Pb2YCl7 (Cmc21) was studied in r2SCAN+rVV10, where its formation energy equals -1.93 eV per atom. Ag6V2F9 (P1) was studied in r2SCAN+U, where its formation energy equals -1.94 eV per atom. Within DFT (r2SCAN), Li$_2$BC (P3m1) is found to have a formation energy of -0.32 eV per atom. Within r2SCAN+U, K$_2$Ni$_2$F$_9$ (potassium nickel fluoride) (P1) is found to have a formation energy of -2.13 eV per atom. KCu$_3$S$_2$ (potassium copper sulfide) (P$\bar{3}$m1) was studied in HSEsol, where its formation energy equals -0.62 eV per atom. Within LAK, K$_2$LiP (potassium lithium phosphide) (P6$_3$/mmc) is found to have a formation energy of -0.46 eV per atom. AgCa$_2$Ta$_3$O$_{10}$ (silver calcium tantalum oxide) (P4/mmm) was studied in DFT (PBE), where its formation energy equals -2.61 eV per atom. TlHg2SbTe4 (R-3m) was studied in r2SCAN+rVV10, where its formation energy equals -0.17 eV per atom. Within r2SCAN+rVV10, KNbCl$_6$ (potassium niobium chloride) (P2$_1$) is found to have a formation energy of -1.78 eV per atom. Cs2NaInH6 (Fm-3m) was studied in DFT (r2SCAN), where its formation energy equals -0.21 eV per atom. Cs$_4$RaU$_3$O$_{12}$ (cesium radium uranium oxide) (Fmm2) was studied in DFT (r2SCAN), where its formation energy equals -2.95 eV per atom. Within DFT (r2SCAN), Li$_5$SeS$_2$ (P3m1) is found to have a formation energy of -1.34 eV per atom. intermetallic Li$_2$YbSn (Fm$\bar{3}$m) was studied in DFT (r2SCAN), where its formation energy equals -0.54 eV per atom. Within HSEsol, Cs$_2$CuH$_3$ (cesium copper hydride) (P6$_3$/mmc) is found to have a formation energy of -0.16 eV per atom. ZrSnS4 (P2/m) was studied in DFT (PBE), where its formation energy equals -0.91 eV per atom. SrMg$_2$As$_2$ (strontium magnesium arsenide) (P$\bar{3}$m1) was studied in r2SCAN+rVV10, where its formation energy equals -1.16 eV per atom.